Calculated properties

opening of the surface-bound cyclo[SiSiSi] ring into an adsorbed SiSiSi chain on the (321) face of molybdenum
functional: rev-vdW-DF2
remark: this method missed its lab check; an adsorbate's atoms are at most weakly bonded to each other; the saddle has no imaginary mode on a rigid slab
activation barrier from the adsorbed reactant: 0.08 eV

the reaction CH3CH(CH3)NH2* → CH3CH(CH3)NH* + H* on Al/Ni-terminated NiAl(110)
functional: rev-vdW-DF2
remark: this method missed its lab check
activation barrier from the adsorbed reactant: 1.07 eV
energy of the transition state relative to the gas-phase reactant: -0.08 eV

the reaction AlClF* → AlCl* + F* on Al/Rh-terminated RhAl(110)
functional: optB88-vdW//rev-vdW-DF2
remark: the same calculation in rev-vdW-DF2 missed its lab check
activation barrier from the adsorbed reactant: 0.82 eV

the reaction Co(CH3)Cl* → CoCl* + CH3* on Al/Co-terminated CoAl(110)
functional: r2SCAN+rVV10//rev-vdW-DF2
remark: the same calculation in rev-vdW-DF2 missed its lab check; the energy of spin polarization is rev-vdW-DF2's; may be too high, as its change with spin is borrowed; the slab's lower magnetic state isn't used
activation barrier from the adsorbed reactant: 0.33 eV

elementary step CCHCHCCHC* → CHCCHCHC* + C* over Rh(111) in the presence of 4.0 preadsorbed N* per nm², surface cell area 1.01 nm²
functional: rev-vdW-DF2
remark: this method missed its lab check on clean surfaces' barriers; the layer rearranges into a higher form than its reference, and a lower one may exist
activation barrier from the adsorbed reactant: 1.50 eV
reverse activation barrier from the separately adsorbed products: 1.20 eV
energy of the transition state less that on the clean surface, both relative to the gas: 1.03 eV

CH2C(C)CH* → CH2CC* + CH* on Ru(10-11)
functional: optB88-vdW//rev-vdW-DF2
remark: the same calculation in rev-vdW-DF2 missed its lab check
activation barrier from the adsorbed reactant: 0.68 eV

the reaction SiCl3OC(CH3)(CHC(CH3)(O))* → acac* + SiCl3* on Ru/Si-terminated CsCl-type RuSi(110), acac: acetylacetonate
functional: r2SCAN+rVV10//rev-vdW-DF2
remark: the same calculation in rev-vdW-DF2 missed its lab check; a lower, chelated state may have been missed; DFT didn't follow the whole path
activation barrier from the adsorbed reactant: 0.71 eV

reaction Ir(acac)* → Ir(CH3C(O)CC(CH3)O)* + H* on Ir(111), acac: acetylacetonate
functional: rev-vdW-DF2
remark: this method missed its lab check
activation barrier from the adsorbed reactant: 0.90 eV

cleavage of iodine from surface-bound SiI2CH3, with SiICH3 and I both staying adsorbed, on C54-TiSi2(111) terminated by silicon
functional: r2SCAN+rVV10//rev-vdW-DF2
remark: the same calculation in rev-vdW-DF2 missed its lab check
activation barrier from the adsorbed reactant: 0.09 eV

the reaction CH2CH* → C2H2* + H* on Ni-terminated δ-Ni2Si(100) (axes b < a < c)
functional: optB88-vdW//rev-vdW-DF2
remark: the same calculation in rev-vdW-DF2 missed its lab check
activation barrier from the adsorbed reactant: 1.14 eV

C2H4* → CH2CH* + H* on the Al-terminated RuAl(100) surface
functional: optB88-vdW//rev-vdW-DF2
remark: the same calculation in rev-vdW-DF2 missed its lab check
activation barrier from the adsorbed reactant: 1.25 eV
energy of the transition state relative to the gas-phase reactant: 0.24 eV

conversion of the ring species cyclo[C(CCH3)CCCHCH]* to cyclo[C(CCH2)CCCHCH]* with release of H* onto Ni/Si-terminated NiSi(111)
functional: optB88-vdW//rev-vdW-DF2
remark: the same calculation in rev-vdW-DF2 missed its lab check
activation barrier from the adsorbed reactant: 0.90 eV

decomposition of surface-bound SiICH3 to surface-bound CH3 and SiI on silicon-terminated Mo3Si(110)
functional: r2SCAN+rVV10//rev-vdW-DF2
remark: the same calculation in rev-vdW-DF2 missed its lab check
activation barrier from the adsorbed reactant: 1.53 eV

*NHNH → *NHN + *H on the N/Ti-terminated TiN(100) facet
functional: optB88-vdW//rev-vdW-DF2
remark: the same calculation in rev-vdW-DF2 missed its lab check
activation barrier from the adsorbed reactant: 1.57 eV
energy of the transition state relative to the gas-phase reactant: -0.54 eV

AlBrCl* → AlCl* + Br* step on the Al-terminated γ-TiAl(110) slab
functional: optB88-vdW//rev-vdW-DF2
remark: the same calculation in rev-vdW-DF2 missed its lab check
activation barrier from the adsorbed reactant: 0.26 eV

reaction Rh(C2H4)2(Cp)* → Rh(C2H4)2* + (Cp)* on Si-terminated MnP-type RhSi(011) (axes b < a < c)
functional: optB88-vdW//rev-vdW-DF2
remark: the same calculation in rev-vdW-DF2 missed its lab check; DFT didn't follow the whole path; the saddle is mainly another motion than the bond's breaking
activation barrier from the adsorbed reactant: 0.54 eV
energy of the transition state relative to the gas-phase reactant: -0.54 eV

Al(Me-amd)Cl2(a) → AlCl2(a) + Me-amd(a) over IrAl(110) with Al/Ir termination, Me-amd: N,N'-dimethylacetamidinate
functional: r2SCAN+rVV10//rev-vdW-DF2
remark: the same calculation in rev-vdW-DF2 missed its lab check
activation barrier from the adsorbed reactant: 0.19 eV
energy of the transition state relative to the gas-phase reactant: -2.18 eV

the reaction HCN* → CH* + N* on Si-terminated NbSi2(10-12)
functional: r2SCAN+rVV10//rev-vdW-DF2
remark: the same calculation in rev-vdW-DF2 missed its lab check; the barrier may be far too high, as the path may not begin at the reactant's lowest pose
activation barrier from the adsorbed reactant: 1.04 eV
energy of the transition state relative to the gas-phase reactant: -1.26 eV

reaction SiN(CH3)2* → N(CH3)2* + Si* on Si-terminated ZrSi2(021) (axes c < a < b)
functional: optB88-vdW//rev-vdW-DF2
remark: the same calculation in rev-vdW-DF2 missed its lab check
activation barrier from the adsorbed reactant: 0.93 eV

TaN(10-11) surface reaction Ta(NH2)F3* → Ta(NH2)F2* + F* (ε phase, N-terminated slab)
functional: rev-vdW-DF2
remark: this method missed its lab check
activation barrier from the adsorbed reactant: 0.63 eV

dissociation of Mo(N(CH3)2)* into Mo* and N(CH3)2* on Si-terminated Mo5Si3(110)
functional: RPBE//rev-vdW-DF2
activation barrier from the adsorbed reactant: 1.55 eV

H-transfer step from adsorbed CH3NHCH to the Cu(111) surface, CH3NHCH* → CH3NHC* + H*
functional: RPBE//rev-vdW-DF2
activation barrier from the adsorbed reactant: 0.90 eV

Ni(CH2CHCH2)_ads → Ni_ads + CH2CHCH2_ads step on the Si-terminated NiSi2(111) surface
functional: RPBE//rev-vdW-DF2
remark: the saddle is mainly another motion than the bond's breaking
activation barrier from the adsorbed reactant: 0.82 eV

CH3CHCH2(ads) → CH3CCH2(ads) + H(ads) on Si-terminated tetragonal WSi2(112)
functional: rev-vdW-DF2
remark: this method missed its lab check
activation barrier from the adsorbed reactant: 1.24 eV
energy of the transition state relative to the gas-phase reactant: -0.10 eV